Computed values

Task: estimate the r2SCAN+U result for Dy3CoO6 (dysprosium cobalt oxide) in No. 36 (remark: 4f moments left out).
Answer: largest atomic moment 2.78 μB, magnetisation 0.35 T and lead of parallel spins over the best other order 1 meV per magnetic atom

Q: What does HSE06 hybrid DFT give for SrV4O10 (strontium vanadium oxide) in No. 2 (remark: the magnetic order is undecided)?
A: The largest atomic moment is 0.69 μB, the magnetisation is 0.12 T and the lead of parallel spins over the best other order is 0.0 meV per magnetic atom.